Q: What does r²SCAN give for CrRu3 (Pm-3m)?
A: The bulk modulus is 319 GPa.

Task: estimate the GGA-PBEsol result for Mg2ScVO6 (R3).
Answer: bulk modulus 149 GPa

Q: What does LDA give for LaHg2Cd (Fm-3m) (in the unit cell of LaHg2Tl)?
A: The bulk modulus is 57 GPa.

Task: estimate the GGA-PBEsol result for cubic antiperovskite Sr3SiO (Pm-3m).
Answer: bulk modulus 53 GPa

Task: estimate the rev-vdW-DF2 result for SnSSe (P2) (remark: doubtful: it relaxed to a cell whose proportions differ from the given one's by over 8%).
Answer: bulk modulus 24 GPa

Q: What does SevenNet-0 (machine-learned potential) give for Mg2IrO4 (P2/m)?
A: The bulk modulus is 122 GPa.

Task: estimate the r²SCAN result for Sc4PtNi2Sn (R-3m) (on the lattice of Sc4PtNi2Ga).
Answer: bulk modulus 139 GPa

Q: What does PET-OMat-S (machine-learned potential) give for SiGe (P63mc)?
A: The bulk modulus is 73 GPa.

Task: estimate the PET-OMat-S (machine-learned potential) result for Hf2V6SiGe3 (C2).
Answer: bulk modulus 154 GPa

Task: estimate the PET-OMAD-S (machine-learned potential) result for Hf2Ti7C6 (P1).
Answer: bulk modulus 165 GPa

Q: What does PET-OMat-S (machine-learned potential) give for ZrVCu2Ge4 (P4mm)?
A: The bulk modulus is 121 GPa.

Q: What does GGA-PBEsol give for CaNi2GeSi (P4/nmm) (in the unit cell of CaPt2GeSi)?
A: The bulk modulus is 50 GPa.

Task: estimate the MACE-MPA-0 (machine-learned potential) result for Co2NiIn (P4/mmm) (remark: doubtful: it relaxed to a cell whose proportions differ from the given one's by over 8%).
Answer: bulk modulus 155 GPa

Q: What does GGA-PBEsol give for ZrWV2C4 (C2/m)?
A: The bulk modulus is 300 GPa.

Task: estimate the rVV10 result for neon (Fm-3m).
Answer: bulk modulus 4 GPa
In the lab, Ne (solid, Fm-3m) shows a bulk modulus of 1 GPa (isothermal).

Q: What does PET-OMat-S (machine-learned potential) give for Ni2AuCuSn4 (P312)?
A: The bulk modulus is 94 GPa.

Task: estimate the LDA result for K2Ca2SbBi (P4mm).
Answer: bulk modulus 21 GPa

Task: estimate the PET-OMat-S (machine-learned potential) result for Y3SiN (Cmcm).
Answer: bulk modulus 81 GPa

Q: What does MACE-MPA-0+D3(BJ) (machine-learned potential) give for BaPbHgO2Cl2 (Cm) (on the lattice of BaPbHgO2Br2)?
A: The bulk modulus is 23 GPa.

Task: estimate the vdW-DF-C09 result for SrCa3Po4 (Pm-3m).
Answer: bulk modulus 37 GPa

Task: estimate the GGA-PBEsol result for BeSnPBi (Cc).
Answer: bulk modulus 59 GPa

Task: estimate the SevenNet-0 (machine-learned potential) result for MoIr8 (I4/mmm).
Answer: bulk modulus 320 GPa

Task: estimate the GGA-PBEsol result for U2AsN2 (P-3m1).
Answer: bulk modulus 148 GPa

Q: What does PET-OMat-S (machine-learned potential) give for Sr2Cr2O5 (Pmmm)?
A: The bulk modulus is 119 GPa.

Task: estimate the r²SCAN result for Sc6Zn7 (R-3m).
Answer: bulk modulus 79 GPa

Task: estimate the MACE-MPA-0 (machine-learned potential) result for MgHgZn2S4 (I-42m).
Answer: bulk modulus 60 GPa

Task: estimate the GFN1-xTB (tight binding) result for Zr3Se2 (I4/mmm) (remark: doubtful: it relaxed to a cell whose proportions differ from the given one's by over 8%).
Answer: bulk modulus 42 GPa

Q: What does GGA-PBEsol give for WCo2Cu (I4/mmm)?
A: The bulk modulus is 279 GPa.

Q: What does HSE give for RbPH (P1)?
A: The bulk modulus is 11 GPa.

Q: What does GGA-PBEsol give for KHgCl3 (Pm-3m)?
A: The bulk modulus is 34 GPa.

Q: What does PET-OMAD-S+D3(BJ) (machine-learned potential) give for Mg2Zn3Se3Te2 (Cm)?
A: The bulk modulus is 54 GPa.

Task: estimate the MACE-MPA-0 (machine-learned potential) result for FeRh4ZnCd2 (P4/mmm) (remark: not the ground state).
Answer: bulk modulus 151 GPa